Calculated properties

formula; symmetry; functional; DOS within ~0.4 eV of EF [states/eV per atom]
Hf2Ta3NbN6; P-6m2; r2SCAN; 0.263
Sc2SnO2; I4/mmm; HSE06; 0.107